Computed values

ZrO2 (P42/nmc), (100) surface, 9.0 Å film | BLYP (remark: doubtful: it includes the strain energy of another functional's geometry) | surface energy 1.18 J m-2 [observed: ZrO2 (tetragonal, P42/nmc): mean surface energy 0.9 J/m² (nanostructure, surface enthalpy, nanocrystalline samples, area from XRD crystallite size, oxide melt solution calorimetry)]
AlB2-type NbB₂ (P6/mmm, No. 191) | SCAN | electronic DOS in a window of about ±0.4 eV centered on the Fermi energy 0.304 states/eV per atom
Mg3P2 (P-3m1), (11-20) surface, 12.4 Å film | DFT-PBEsol | surface energy 0.96 J m-2
α-cristobalite GeO₂ (001) surface, 5.4 Å slab | PBEsol+D3(BJ) | electron affinity 6.02 eV
cubic ordered HgSe₀.₂₅S₀.₇₅ (P4̄3m, No. 215) | DFT-HSE06 | calculated energy gap 0.34 eV
HfZr2N3 (Immm), O substituting for N (site 1 of 2), 6.67% O | DFT-PBEsol | electronic DOS in a window of about ±0.4 eV centered on the Fermi energy 0.328 states/eV per atom
Ge3Si3P4As2 (Cm) | SevenNet-0+D3(BJ) (machine-learned potential) (remark: without LO-TO splitting) | top zone-centre optical mode 454 cm⁻¹
PbS, (110)-oriented film, thickness ≈ 8 Å, Zn substituted for the outermost Pb | DFT-HSE06 | electron affinity 4.73 eV
tetragonal MgTaNbO₆ (100) surface (P4₂nm, No. 102), 7.2 Å slab | DFT-PBEsol | electron affinity 5.43 eV
VW2CN2 (Amm2), (010) surface, 5.7 Å film | r2SCAN+rVV10 | electronic DOS in a window of about ±0.2 eV centered on the Fermi energy 0.578 states/eV per atom
tetragonal Li₂ClF (P4/mmm, No. 123) | DFT-PBE | cell volume per atom 13.2 Å³/atom
trigonal ordered In₀.₅Ga₀.₅Se (P3m1, No. 156), atomically thin sheet, 3-layer-thick film | PBE0@PBE | calculated energy gap 1.93 eV